DFT results

CoMn2Ge (F-43m, No. 216), +1.5% uniaxial strain along [001] by MS-PBEl -> average DOS within approximately ±0.2 eV of the Fermi level 1.079 states/eV per atom, avg. Fermi velocity v_F 2.507 10⁵ m/s, spin polarisation in the vicinity of the Fermi level -54.47 %, maximum atom-resolved spin moment 3.324 μ_B, strain energy 0.066 meV/atom, uniaxial tensile stress (negative in compression) -0.601 GPa
Hf3Si2 (P4/mbm, No. 127), -1% biaxial strain in the (110) plane by AM05 -> average DOS within approximately ±0.2 eV of the Fermi level 0.686 states/eV per atom, strain energy 3.292 meV/atom, mean in-plane stress (negative in compression) -2.952 GPa
Rh2Ru4WTa (P4/mmm, No. 123) by hybrid DFT (HSE06) -> average DOS within approximately ±0.2 eV of the Fermi level 0.633 states/eV per atom
Nb2V3Fe (R-3m), +3% biaxial strain in the (0001) plane, other dimensions held by MS1 -> average DOS within approximately ±0.2 eV of the Fermi level 0.817 states/eV per atom, strain energy 35.64 meV/atom, mean in-plane stress (negative in compression) 12.38 GPa